Calculated properties

AgCd<sub>2</sub>Pt in P4/mmm by SevenNet-l3i5 (machine-learned potential) -> elastic tensor component C<sub>11</sub> 149.9 GPa, elastic tensor component C<sub>12</sub> 78.62 GPa, elastic tensor component C<sub>13</sub> 108.4 GPa, elastic tensor component C<sub>33</sub> 152.7 GPa, elastic tensor component C<sub>44</sub> 31.14 GPa
Ba<sub>2</sub>Ni<sub>3</sub> in P-3m1 by PET-OMat-S (machine-learned potential) -> elastic tensor component C<sub>11</sub> 89.36 GPa, elastic tensor component C<sub>12</sub> 29.45 GPa, elastic tensor component C<sub>13</sub> 0.01 GPa, elastic tensor component C<sub>33</sub> -0.36 GPa, elastic tensor component C<sub>44</sub> -0.46 GPa
hafnium diphosphide in P6/mmm by PET-OMAD-S (machine-learned potential) (remark: doubtful: the cell is unstable against strain in DFT) -> elastic tensor component C<sub>11</sub> 140.0 GPa, elastic tensor component C<sub>12</sub> 145.0 GPa, elastic tensor component C<sub>13</sub> 81.01 GPa, elastic tensor component C<sub>33</sub> 201.6 GPa, elastic tensor component C<sub>44</sub> 3.80 GPa
Co<sub>3</sub>NiRu<sub>4</sub> in Im-3m by MACE-MPA-0 (machine-learned potential) (remark: doubtful: the cell is unstable against strain in DFT) -> elastic tensor component C<sub>11</sub> 225.2 GPa, elastic tensor component C<sub>12</sub> 261.8 GPa, elastic tensor component C<sub>44</sub> 177.8 GPa